Calculated properties

## a Si dangling bond (backed by three O) near the interface of SiO2 on Si(001), 3.1 Å into the amorphous SiO2 from interface 1, Fermi level at the VBM of Si, against H2 molecules
DFT-r2SCAN results
remark: one site in one model; not checked against measurements
defect formation energy with the hydrogen-passivated site as the starting structure, charge +1: 2.10 eV
defect formation energy with the hydrogen-passivated site as the starting structure, charge 0: 1.96 eV
defect formation energy with the hydrogen-passivated site as the starting structure, charge -1: 3.26 eV

## •Si≡Si_3 centre near the interface of Si(001)/SiO₂/Al:HfO₂, 0.7 Å into the Si from interface 1, the upper (001) face of Si against SiO2, Fermi level at the VBM of Si, against H2 molecules
DFT-HSE06 results
remark: one site in one model; not checked against measurements
defect formation energy with the hydrogen-passivated site as the starting structure, charge +1: 1.08 eV
defect formation energy with the hydrogen-passivated site as the starting structure, charge 0: 1.11 eV
defect formation energy with the hydrogen-passivated site as the starting structure, charge -1: 1.96 eV

## C3≡Si• dangling bond near the SiO₂/4H-SiC(11̄00) interface, 0.4 Å into the 4H-SiC from interface 2, Fermi level at the VBM of 4H-SiC, against H2 molecules
DFT-HSE06 results
remark: one site in one model; a nearby site is lower; a lower state of another sort isn't counted; not checked against measurements
defect formation energy with the hydrogen-passivated site as the starting structure, charge 0: 1.51 eV